1. Sc$_{2}$In (P6$_{3}$/mmc): r2SCAN (remark: the magnetic order is undecided) net magnetization 0.31 μB per atom
2. Sm$_{3}$Mg$_{2}$Al (P4/mmm): r2SCAN (remark: 4f moments left out; the magnetic order is undecided) net magnetization 0.00 μB per atom
3. BaCrN2 (Cmce): r2SCAN net magnetization 0.00 μB per atom
4. 1T-NbTe$_{2}$: r2SCAN+rVV10 (remark: the magnetic order is undecided) net magnetization 0.00 μB per atom
5. ZrTi2C3 (P-3m1): r2SCAN net magnetization 0.00 μB per atom
6. WC-type HfS: r2SCAN net magnetization 0.00 μB per atom
7. Ti$_{3}$Tc$_{2}$Sn (P4/mmm): r2SCAN net magnetization 0.00 μB per atom
8. ordered Mg$_{0.75}$Zn$_{0.25}$S (P$\bar{4}$3m): r2SCAN+rVV10 net magnetization 0.00 μB per atom
9. Mn$_{5}$Ge (P$\bar{1}$): r2SCAN net magnetization 0.00 μB per atom
10. MgPt$_{2}$Si$_{2}$ (C2/m): r2SCAN net magnetization 0.00 μB per atom
11. Mo$_{2}$Ni$_{3}$Ge (P6$_{3}$/mmc): PBEsol net magnetization 0.00 μB per atom
12. hexagonal GeSb$_{4}$Te$_{7}$ (P$\bar{3}$m1): vdW-DF-cx net magnetization 0.00 μB per atom
13. tetragonal Mo5Si3 (I4/mcm): r2SCAN net magnetization 0.00 μB per atom
14. Ca$_{3}$LaSb$_{3}$ (P2$_{1}$3): r2SCAN+rVV10 net magnetization 0.00 μB per atom
15. K$_{2}$Cu(CO$_{3}$)$_{2}$ (Fdd2): r2SCAN+rVV10 net magnetization 0.09 μB per atom
16. K2CN2 (C2/m): r2SCAN+rVV10 net magnetization 0.00 μB per atom
17. defect chalcopyrite ZnIn$_{2}$Te$_{4}$: HSE06+D3 net magnetization 0.00 μB per atom
18. La2TiN3 (C2/c): r2SCAN net magnetization 0.00 μB per atom
19. Zr5Ru19P12 (P-62m): PBEsol net magnetization 0.00 μB per atom
20. tetragonal KCrF$_{3}$: r2SCAN+U net magnetization 0.00 μB per atom
21. CsNa$_{2}$FeO$_{3}$ (Cmcm): r2SCAN+U net magnetization 0.00 μB per atom
22. ordered SiTe$_{0.5}$Se$_{0.5}$ (R$\bar{3}$m): r2SCAN net magnetization 0.00 μB per atom
23. MnPt$_{2}$Al$_{4}$ (R$\bar{3}$m): r2SCAN net magnetization 0.00 μB per atom
24. orthorhombic Cu$_{3}$AsS$_{4}$: r2SCAN net magnetization 0.00 μB per atom